Calculated properties

When Mg3Cu2In [P4/mmm] is calculated with r2SCAN+SOC, the atomic volume is 17.7 A^3/atom.
We ran PBEsol on Pd3PtS4 [Fmmm] and found that its atomic volume is 18.4 A^3/atom.
When TaSi [I4_1md] is calculated with LDA, the atomic volume is 16.3 A^3/atom.
When Li2CdCl2Br2 [Cmmm] is calculated with r2SCAN+D4, the atomic volume is 22.3 A^3/atom.